Computed values

Crystal; Case; Theory; Remark; Activation energy of diffusion [eV]
added bromine atom in amorphous Ti₄₂Si₈N₅₀; average over simulation cells, zero-point energy not included; r²SCAN; "not checked against measurements; the glass itself settled at a site, which makes this unsure; a most stable site has a host atom moved to another place, and a lower one may have been missed; an unconverged hop may be higher; leaves out a cell with no converged saddle; for H in metallic glasses such barriers are mostly above the measured ones; a learned potential made the glass"; 4.88
an extra O atom in amorphous VN; begun with parallel moments, mean over cells, without zero-point energy; r²SCAN on rescaled PBEsol geometries; "not checked against measurements; this functional tends to overestimate metals' moments; a most stable site has a host atom moved to another place, and a lower one may have been missed; the magnetic state may change with the impurity at a site; the glass itself settled at a site, which makes this unsure; leaves out a cell with no converged saddle; for H in metallic glasses such barriers are mostly above the measured ones; a learned potential made the glass"; 2.95